DFT results

ScPtIn [P-62m] was studied in r2SCAN meta-GGA, where its density of electronic states g(E) within roughly 0.2 eV on either side of the Fermi level equals 0.638 states/eV per atom.

Within TASK, TaSiAs [P4/nmm] is found to have a density of electronic states g(E) within roughly 0.2 eV on either side of the Fermi level of 0.215 states/eV per atom.

BaMg2Ge2 [I4/mmm] (same cell size and shape as BaMg2Au2) was studied in WC, where its density of electronic states g(E) within roughly 0.2 eV on either side of the Fermi level equals 0.559 states/eV per atom.

YPd [Cmcm] (+2.4% [010] uniaxial strain) was studied in vdW-DF, where its density of electronic states g(E) within roughly 0.2 eV on either side of the Fermi level equals 0.736 states/eV per atom, its average Fermi velocity equals 4.588 10⁵ m/s and its uniaxial stress (+ tensile, − compressive) equals 1.693 GPa.